According to PET-OMat-S (machine-learned potential), Sn3C2Ge in P3m1 has a stiffness matrix element C44 of 35.10 GPa, a Voigt-Reuss-Hill Poisson ratio ν_VRH of 0.300, a Vickers hardness (empirical model) of 5.163 GPa, a polycrystalline longitudinal elastic wave velocity vl of 4.401 km/s, a polycrystalline shear wave velocity of 2.353 km/s and a θD from elastic constants of 286.9 K.
According to WC, HgZnSeTe in P3m1 (remark: without LO-TO splitting) has a highest optical phonon frequency at Γ of 212 cm-1.
According to DFT (PBEsol), W8SiCN6 in Fmm2 has a unit-cell parameter a of 5.815 Å, a length of lattice vector b of 5.816 Å, a unit-cell parameter c of 20.35 Å, a mass per unit volume of 15.39 g/cm³, an average nearest-neighbour interatomic distance of 2.198 Å and a min. C–1NN distance of 2.264 Å.
When unstrained CdTe (F-43m) is measured, the band gap is 1.45 eV (298 K). At the HSE06@PBE level, CdTe ((001) in-plane biaxial strain of -1.5%) shows a calculated band-gap energy of 1.34 eV.